Computed values

When Chevrel-phase BaMo6S8 is calculated with r²SCAN, the Vzz(Ba) is -9.80 ×10²¹ V/m², the EFG asymmetry parameter η at the Ba site is 0.00, the abs(CQ) for Ba is 55.9 MHz, the highest ν_NQR(Ba) is 28.0 MHz, the Vzz(Mo) is -2.47 ×10²¹ V/m² and the EFG asymmetry parameter η at the Mo site is 0.41.
We ran r²SCAN on Sm3Co6Sn5 (#71) and found that its atomic volume is 19.1 Å3/atom.
When CaPdGa3 (I4mm) is calculated with r²SCAN, the ε″ (interband, 3 eV) is 8.9 and the ε″ (interband, 5 eV) is 5.4.
We ran r²SCAN on Sc3HfRh2 (#26) and found that its ħω_p (intraband, unscreened) is 2.14 eV, its lowest principal unscreened plasma frequency is 1.47 eV, its first (lowest) plasmon energy is 13.11 eV, its fraction of incident sunlight absorbed by an opaque specimen is 47 %, its daylight transmittance of a 10 nm film is 26 % and its spectral width of the hyperbolic regime is 0.00 eV.
When Ir2ZrIn (#47) is calculated with r²SCAN, the NN Ir–Zr separation is 2.83 Å and the NN Ir–In separation is 2.84 Å.
When La2ZrRh4Ge3 (P-4m2) is calculated with r²SCAN, the NN Rh–Ge separation is 2.49 Å, the NN Zr–Rh separation is 2.65 Å and the NN La–Ge separation is 3.23 Å.
We ran r²SCAN on BaPtIn4 (Cmcm) and found that its D(EF) is 0.35 per eV per atom.
We ran r²SCAN on Sr3Pd6Ga2 (#229) and found that its abs(CQ) for Pd is 166 MHz, its highest ν_NQR(Pd) is 48.9 MHz, its Vzz(Ga) is 10.4 ×10²¹ V/m², its EFG asymmetry parameter η at the Ga site is 0.00, its abs(CQ) for Ga is 43.0 MHz and its highest ν_NQR(Ga) is 21.5 MHz.
When CsGeI3 (C2/m) is calculated with r2SCAN+rVV10, the energy above hull (E_hull) is 0.0 meV atom⁻¹, the cohesive energy Ec is 2.77 eV atom⁻¹, the calculated density is 4.71 g/cm³ and the formation enthalpy with spin-orbit coupling is -0.914 eV atom⁻¹.
We ran r²SCAN on La2TiPt3Si4 (#115) and found that its avg. Im ε_inter for λ from 800 to 2500 nm is 27.
When Na2MgGeO4 (#7) is calculated with r²SCAN, the electron effective mass along b is 0.41 m_0, the me* (3° from [100]) is 0.42 m_0 and the electron effective mass at 3° from the normal to the ab plane is 0.43 m_0.
When Cu2FeGa (#123) is calculated with r²SCAN, the formation enthalpy is -0.02 eV atom⁻¹.
When V12FeSn3 (#47) is calculated with r²SCAN, the D(EF) is 1.02 per eV per atom.
We ran r2SCAN+rVV10 on K3Ce3HfS8 (R-3m) and found that its electron occupation of the 3p subshell per sulfur atom is 4.8 and its occupied S 3p band center relative to the valence band maximum is -3.23 eV.
When C10H7F3N2O2 (#4) is calculated with r2SCAN+rVV10, the formation enthalpy is -0.30 eV atom⁻¹.
When Sr4Sb6O19 (#197) is calculated with r2SCAN shifted to the HSE06 gap, the long-wavelength limit of the optical refractive index n∞ is 1.82, the ε_inf is 3.31, the index of refraction at 589 nm is 1.85, the Abbe coefficient is 41, the E_onset (direct absorption, α = 1/μm) is 4.69 eV and the calculated absorption onset energy minus bandgap is 1.26 eV.